{"compound": "Pu2RbSbS8", "space_group": "Cm, no. 8", "method": "r2SCAN+rVV10", "principal EFG component Vzz at the Rb site [×10²¹ V/m²]": 2.46, "electric field gradient asymmetry η at the rubidium nucleus": 0.63, "magnitude of the Rb quadrupole coupling constant [MHz]": 7.94, "highest ν_NQR(Rb) [MHz]": 4.23, "principal EFG component Vzz at the Sb site [×10²¹ V/m²]": -21.4, "electric field gradient asymmetry η at the antimony nucleus": 0.64}
{"compound": "Al4CeC4", "space_group": "I4/m, no. 87", "method": "r2SCAN meta-GGA", "principal EFG component Vzz at the Al site [×10²¹ V/m²]": 2.91, "electric field gradient asymmetry η at the aluminum nucleus": 0.60, "magnitude of the Al quadrupole coupling constant [MHz]": 10.3, "highest ν_NQR(Al) [MHz]": 2.91, "principal EFG component Vzz at the C site [×10²¹ V/m²]": 0.74, "electric field gradient asymmetry η at the carbon nucleus": 0.25}
{"compound": "VTeS", "space_group": "C2/m, no. 12", "method": "r2SCAN+rVV10", "V/N [A^3/atom]": 21.7}
{"compound": "K2Ca2C3O9", "space_group": "R3, no. 146", "method": "HSE06 hybrid DFT", "calculated bandgap energy [eV]": 6.72}
{"compound": "ZnMg4", "space_group": "I4/m, no. 87", "method": "r2SCAN meta-GGA", "single-crystal elastic constant C16 [GPa]": 15.9}
{"compound": "Sn2BaS3", "space_group": "Pm, no. 6", "method": "HSE06 hybrid DFT", "calculated bandgap energy [eV]": 1.22}
{"compound": "GaIr3La4", "space_group": "Pmm2, no. 25", "method": "r2SCAN meta-GGA", "imaginary part of the interband dielectric function at 0.5 eV": 58, "imaginary part of the interband dielectric function at 0.75 eV": 49, "imaginary part of the interband dielectric function at 1 eV": 38, "imaginary part of the interband dielectric function at 1.25 eV": 26, "imaginary part of the interband dielectric function at 1.5 eV": 27, "imaginary part of the interband dielectric function at 2 eV": 24}
{"compound": "Zr5Te4", "space_group": "I4/m, no. 87", "method": "r2SCAN meta-GGA", "Re(ε) at 633 nm": -0.88, "imaginary part of the dielectric function at 633 nm": 13}
{"compound": "SnNi2Ho6", "space_group": "Immm, no. 71", "method": "r2SCAN meta-GGA", "reflectance at a wavelength of 450 nm [%]": 49, "reflectance at a wavelength of 550 nm [%]": 52, "reflectance at a wavelength of 633 nm [%]": 55, "reflectance at a wavelength of 650 nm [%]": 55}
{"compound": "V3Cr3Si2", "space_group": "R32", "method": "r2SCAN meta-GGA", "color coordinate L*": 83, "a*": 2, "CIELAB b*": 0.00, "C*ab": 2}
{"compound": "CuRh4Hf5", "space_group": "P4/mmm, no. 123", "method": "r2SCAN meta-GGA", "closest Hf–Rh contact distance [Å]": 2.79, "closest Hf–Cu contact distance [Å]": 2.80}
{"compound": "Ba3PdAs4", "space_group": "Immm", "method": "r2SCAN+rVV10", "reflectance at a wavelength of 450 nm [%]": 39, "reflectance at a wavelength of 550 nm [%]": 35, "reflectance at a wavelength of 633 nm [%]": 36, "reflectance at a wavelength of 650 nm [%]": 36}
{"compound": "MnLi3O2F2", "space_group": "Cmmm, no. 65", "method": "r2SCAN meta-GGA", "mean combined spin moment of each Mn atom and the polarization it induces [μ_B]": 3.95}
{"compound": "ZnCd2Te2Se", "space_group": "Cmc21, no. 36", "method": "r2SCAN+rVV10", "pressure coefficient of the band gap dE_g/dP [meV/GPa]": 69.5, "calculated slope of Eg versus the natural logarithm of volume [eV]": -3.43, "calculated V(∂Eg^dir/∂V) [eV]": -3.43, "bulk modulus −V(∂P/∂V) [GPa]": 49.3}
{"compound": "SnRbFrO3", "space_group": "C2/c, no. 15", "method": "r2SCAN meta-GGA", "electron occupation of the 4p subshell per rubidium atom": 6.0, "Rb 4p-band center vs. VBM (occupied states) [eV]": -9.81, "electron occupation of the 5s subshell per tin atom": 0.7, "Sn 5s-band center vs. VBM (occupied states) [eV]": -5.68, "electron occupation of the 5p subshell per tin atom": 1.0, "Sn 5p-band center vs. VBM (occupied states) [eV]": -3.00}
{"compound": "Ga3IrTa2", "space_group": "P63/mmc, no. 194", "method": "r2SCAN meta-GGA", "ωp [eV]": 3.17, "root-mean-square Fermi velocity [×10⁵ m/s]": 3.84, "electrical resistivity times electron MFP [×10⁻¹⁶ Ω m²]": 19.9, "minimum plasma energy ħω_p [eV]": 2.82, "plasma frequency along the direction where it is highest [eV]": 3.77, "figure of merit ρλ along the optimal transport axis [×10⁻¹⁶ Ω m²]": 13.8}